First-principles data

With SevenNet-0 (machine-learned potential), we obtain for Sc2IrCoGa4 (Amm2) (-2% isotropic strain within the (001) plane) a ΔE vs. the undeformed cell of 6.767 meV per atom and a direction-averaged in-plane stress σ_ip (positive for tension) of -3.336 GPa.
With rVV10, we obtain for Sn4Ta4TeSe3 (I4mm) ((001) in-plane biaxial strain of +2%, no out-of-plane cell relaxation) (remark: doubtful) a ΔE vs. the undeformed cell of 9.027 meV per atom.
With PET-MAD-S 1.6 (machine-learned potential), we obtain for La2Cu2O5 (Pbam) (-0.8% isotropic strain within the (100) plane) a ΔE vs. the undeformed cell of 1.160 meV per atom and a direction-averaged in-plane stress σ_ip (positive for tension) of -1.851 GPa.
Calculations on chalcopyrite CuAlSe2 (I-42d) (+1.5% biaxial strain in the (100) plane) with MACE-MPA-0 (machine-learned potential) yield a ΔE vs. the undeformed cell of 2.287 meV per atom and a direction-averaged in-plane stress σ_ip (positive for tension) of 1.079 GPa.
Calculations on Fe3Ge (Pm-3m) (+3% biaxial strain in the (001) plane, other dimensions held) with MACE-MPA-0 (machine-learned potential) yield a ΔE vs. the undeformed cell of 22.17 meV per atom and a direction-averaged in-plane stress σ_ip (positive for tension) of 8.940 GPa.
With MACE-MPA-0 (machine-learned potential), we obtain for CsK2AsO4 (I-42m) (+0.5% uniaxial strain parallel to [110]) a ΔE vs. the undeformed cell of 0.028 meV per atom and an applied uniaxial stress (σ > 0 for tension) of 0.085 GPa.
With rev-vdW-DF2, we obtain for rhombohedral Bi2Se3 (-1.5% uniaxial strain parallel to [1-100]) a ΔE vs. the undeformed cell of 1.220 meV per atom and an applied uniaxial stress (σ > 0 for tension) of -0.878 GPa.
Calculations on MoO2 (Pa-3) (under +1.2% shear between [001] and [110]) with SevenNet-l3i5 (machine-learned potential) yield a ΔE vs. the undeformed cell of 0.411 meV per atom and a σ_shear of 0.955 GPa.
Calculations on β-MgMoO4 (-0.75% isotropic strain within the (001) plane) with DFT-r2SCAN yield a ΔE vs. the undeformed cell of 1.051 meV per atom and a direction-averaged in-plane stress σ_ip (positive for tension) of -1.400 GPa.
With optB86b-vdW, we obtain for kawazulite (Bi2Te2Se) (+4.5% uniaxial strain parallel to [11-20]) a ΔE vs. the undeformed cell of 9.518 meV per atom and an applied uniaxial stress (σ > 0 for tension) of 2.052 GPa.
With DFT-r2SCAN, we obtain for LiAs3O8 (C2/m) (-3% isotropic strain within the (001) plane) (remark: doubtful: two programs disagree under PBEsol) a ΔE vs. the undeformed cell of 18.45 meV per atom.
Calculations on CrV2WN4 (P-6m2) (-3% uniaxial strain parallel to [0001]) with PET-OMat-S (machine-learned potential) yield a ΔE vs. the undeformed cell of 19.00 meV per atom and an applied uniaxial stress (σ > 0 for tension) of -22.85 GPa.
Calculations on PtNi2Cu3 (Amm2) (under +1.12% shear between [001] and [100]) with PET-OMat-S (machine-learned potential) yield a ΔE vs. the undeformed cell of 0.175 meV per atom and a σ_shear of 0.414 GPa.
With SevenNet-0 (machine-learned potential), we obtain for FePd6Sb (P4/mmm) (+1.5% biaxial strain in the (001) plane) a ΔE vs. the undeformed cell of 2.639 meV per atom and a direction-averaged in-plane stress σ_ip (positive for tension) of 1.669 GPa.
Calculations on Cs4Pb4I3Cl9 (Pm) (+3% isotropic strain within the (100) plane) with PET-OMat-S (machine-learned potential) yield a ΔE vs. the undeformed cell of 3.504 meV per atom and a direction-averaged in-plane stress σ_ip (positive for tension) of 0.425 GPa.
With DFT-PBEsol, we obtain for Zr2N2O (I4/mmm) (+1% isotropic strain within the (100) plane) a ΔE vs. the undeformed cell of 1.876 meV per atom and a direction-averaged in-plane stress σ_ip (positive for tension) of 1.815 GPa.
Calculations on Rb3NbO4 (I-42m) (+4.5% biaxial strain in the (100) plane, other dimensions held) with SevenNet-l3i5+D3(BJ) (machine-learned potential) yield a ΔE vs. the undeformed cell of 19.36 meV per atom and a direction-averaged in-plane stress σ_ip (positive for tension) of 2.564 GPa.
With PET-MAD-S 1.6 (machine-learned potential), we obtain for 4H-ZnS (-3% uniaxial strain parallel to [1-100]) a ΔE vs. the undeformed cell of 5.120 meV per atom and an applied uniaxial stress (σ > 0 for tension) of -2.752 GPa.
Calculations on TiFe3Al2 (P4/mmm) (-3.6% isotropic strain within the (001) plane) with PET-OMat-S (machine-learned potential) yield a ΔE vs. the undeformed cell of 27.26 meV per atom and a direction-averaged in-plane stress σ_ip (positive for tension) of -10.44 GPa.
Calculations on CSi5 (R32) (-0.5% isotropic strain within the (0001) plane) with Tersoff (force field) yield a ΔE vs. the undeformed cell of 0.742 meV per atom and a direction-averaged in-plane stress σ_ip (positive for tension) of -1.512 GPa.
With DFT-r2SCAN, we obtain for BaSrY2O5 (P-1) (+1.5% biaxial strain in the (001) plane, other dimensions held) a ΔE vs. the undeformed cell of 5.153 meV per atom and a direction-averaged in-plane stress σ_ip (positive for tension) of 3.438 GPa.
Calculations on Hf2Ti2NbN5 (R-3m) (+1.2% isotropic strain within the (0001) plane) with PET-MAD-S 1.6 (machine-learned potential) yield a ΔE vs. the undeformed cell of 3.265 meV per atom and a direction-averaged in-plane stress σ_ip (positive for tension) of 4.076 GPa.
Calculations on Hf6AlGaN2 (Amm2) (-0.8% uniaxial strain along [001]) with PET-OMat-S (machine-learned potential) yield a ΔE vs. the undeformed cell of 0.518 meV per atom and an applied uniaxial stress (σ > 0 for tension) of -1.301 GPa.
With DFT-PBEsol, we obtain for Si2GeSn (Pmm2) ((001) in-plane biaxial strain of +4.5%, no out-of-plane cell relaxation) a ΔE vs. the undeformed cell of 43.60 meV per atom and a direction-averaged in-plane stress σ_ip (positive for tension) of 5.938 GPa.
Calculations on Zr8Cu2FeNi (P422) (+5.4% shear strain between [001] and [110]) with SevenNet-l3i5 (machine-learned potential) yield a ΔE vs. the undeformed cell of 2.800 meV per atom and a σ_shear of 0.891 GPa.
Calculations on Ga4P2AsSb (P3m1) (-1.5% isotropic strain within the (0001) plane) with GFN1-xTB (tight binding) yield a ΔE vs. the undeformed cell of 4.803 meV per atom and a direction-averaged in-plane stress σ_ip (positive for tension) of -2.155 GPa.
Calculations on MgTiF6 (P-31c) (-1.5% uniaxial strain parallel to [0001]) with DFT-PBEsol yield a ΔE vs. the undeformed cell of 0.847 meV per atom and an applied uniaxial stress (σ > 0 for tension) of -1.402 GPa.
With DFT-PBEsol, we obtain for CsLaS2 (R-3m) (-0.8% isotropic strain within the (11-20) plane) a ΔE vs. the undeformed cell of 1.108 meV per atom and a direction-averaged in-plane stress σ_ip (positive for tension) of -0.660 GPa.
Calculations on Ti3VCrN5 (R3m) (-1% isotropic strain within the (0001) plane) with PET-OMat-S (machine-learned potential) yield a ΔE vs. the undeformed cell of 2.448 meV per atom and a direction-averaged in-plane stress σ_ip (positive for tension) of -4.150 GPa.
Calculations on CoIn3 (P42/mnm) (+2.25% uniaxial strain parallel to [110]) with DFT-r2SCAN yield a ΔE vs. the undeformed cell of 3.737 meV per atom and an applied uniaxial stress (σ > 0 for tension) of 2.578 GPa.
With MACE-MPA-0+D3(BJ) (machine-learned potential), we obtain for Zn2Ga3AlO8 (R-3m) (under +1.8% shear between [1-100] and [0001]) a ΔE vs. the undeformed cell of 0.731 meV per atom and a σ_shear of 1.258 GPa.
With DFT-PBEsol, we obtain for In2BiSb (P21/m) (+1.5% biaxial strain in the (100) plane) (remark: doubtful) a ΔE vs. the undeformed cell of 2.006 meV per atom.